Calculated properties

1. C12H12N2Te2 in P-1, at 2 GPa: HSE06+D3(BJ) (remark: doubtful: the cell isn't fully relaxed) calculated direct band gap 1.955 eV, harmonic average of the effective mass of holes over crystal directions 0.934 m0
2. AuRbCs2F6 in Fm-3m: DFT (r2SCAN) (remark: doubtful: a missing or small moment may come from starting with too little spin, or none) DOS within ~0.2 eV of E_F 1.016 states/eV per atom
3. Co4MoHf5 in P4/mmm: SevenNet-l3i5 (machine-learned potential) Voigt–Reuss–Hill shear modulus 24.39 GPa, isotropic Young's modulus in the Voigt–Reuss–Hill (VRH) scheme 69.68 GPa, elastic stiffness c11 212.4 GPa, elastic stiffness c12 140.8 GPa, elastic stiffness c13 140.1 GPa, elastic stiffness c33 200.2 GPa
4. Fe4ReV in F-43m: SCAN (remark: doubtful: it includes the strain energy of another functional's geometry) ΔE_f 0.07 eV atom⁻¹
5. PbCuDy in P4_2/mmc: DFT (PBEsol) DOS within ~0.4 eV of E_F 2.086 states/eV per atom, spin polarization near the Fermi level -69.35 %, largest local magnetic moment (spin contribution) 4.653 μB, energy relative to the ordered F-43m structure 305.2 meV per atom
6. CH6F6N3Sb in R-3m: r2SCAN+D4 ΔE_f -1.35 eV atom⁻¹
7. In2Pd3 in P-3m1: hybrid DFT (HSE06) volume 19.1 Å3/atom
8. GaCsSe2 in C2/c: DFT (PBEsol) harmonic average of the effective mass of holes over crystal directions 1.237 m0, Voigt–Reuss–Hill shear modulus 6.98 GPa, isotropic Young's modulus in the Voigt–Reuss–Hill (VRH) scheme 17.89 GPa, Poisson's ratio from the Hill-averaged bulk and shear moduli 0.282, longitudinal acoustic velocity (polycrystalline average) 2.262 km/s